Calculated properties

PET-OMat-S (machine-learned potential) predicts that CaAlSi [Cmcm, #63] has an E_f of -0.3 eV per atom.